Within optB88-vdW//r2SCAN+rVV10, MoCl5 adsorbed on a full inhibitor layer of ethanethiol (bound by EtSH → C2H5S* + ½ H2; 6.1 per nm²) on bare W(110) surface (cell footprint 1.48 nm²) (remark: not checked against measurements; the adsorbed precursor is ionized, so this holds only at about one per cell) is found to have a molecular adsorption energy (negative if bound) of -1.57 eV.
Isopropoxodimethylaluminium adsorbed on a full inhibitor layer of butanethiol (bound by BuSH → C4H9S* + ½ H2; 5.7 per nm²) on bare Ru(0001) surface (cell footprint 1.57 nm²) was studied in r2SCAN+rVV10 (remark: not checked against measurements), where its molecular adsorption energy (negative if bound) equals -0.46 eV.
Within HSE06-D3(BJ)//r2SCAN+rVV10, phenol adsorbed on a-SiO2 (4.1 OH/nm²) (cell footprint 1.45 nm²) (remark: not checked against measurements; one patch of a glass that a learned potential made; the reference surface relaxed to a lower form; the slab has a lower form) is found to have a molecular adsorption energy (negative if bound) of -1.23 eV.
Within r2SCAN+rVV10, MoO2Cl2 adsorbed on a full inhibitor layer of butylamine (bound by BuNH2 + OH* → C4H10N* + H2O; 3.6 per nm²), less one molecule per cell, on a-Al2O3 (7.2 OH/nm²) (cell footprint 1.11 nm²) (remark: not checked against measurements; one patch of a glass that a learned potential made; the slab has a lower form) is found to have a molecular adsorption energy (negative if bound) of -1.35 eV.